Simulation summary

crystal	symmetry	system	theory	remark	highest Γ-point phonon frequency [cm⁻¹]
BiSnAu	F-43m	-	r2SCAN	without LO-TO splitting	88
Sc2Zr2BiSb	I4mm	on the lattice of Sc2Ti2BiSb	PET-OMat-S (machine-learned potential)	without LO-TO splitting	246
Mg4N2ClI	R-3m	-	PET-OMat-S (machine-learned potential)	without LO-TO splitting	482
AlMg₄	Immm	-	EAM (force field)	without LO-TO splitting	268
CH₃Cl	Cmc2₁	-	HSE06+D3	without LO-TO splitting	3192
SnIn₂MgO₆	R3	+1% uniaxial strain along [1-100]	PBEsol	without LO-TO splitting	608
ZnRu₆Si	P4/mmm	on the lattice of Fe6ZnSi	HISS	without LO-TO splitting	328
KHI2	I4/mcm	-1.5% biaxial strain in the (001) plane	vdW-DF3-opt1	without LO-TO splitting	866